Simulation summary

Crystal & Symmetry & System & Method & Remark & Energy of formation [eV/atom] \\
\hline
MnAlSi & No. 129 & - & SevenNet-0 (machine-learned potential) & - & -0.38 \\
Ti2Cr2CN3 & No. 35 & 2 + 2 superlattice & PBEsol & - & -1.05 \\
GeSSe & - & sheet & PET-OMat-S+D3(BJ) (machine-learned potential) & - & -0.16 \\
Mo2W2S4Se3Te & No. 6 & 1 + 1 superlattice & rev-vdW-DF2 & - & -0.75 \\
Fe4CoNiPt2 & No. 47 & 1 + 1 superlattice & SevenNet-l3i5 (machine-learned potential) & - & -0.21 \\
InSbTe3 & - & sheet & PBEsol+D3(BJ) & doubtful: it includes the strain energy of another functional's geometry & -0.01 \\
A15 Nb3Pt & - & - & rev-vdW-DF2 & doubtful: it includes the strain energy of another functional's geometry & -0.43 \\
MgTlH3 & No. 221 & - & PBE & - & 0.07 \\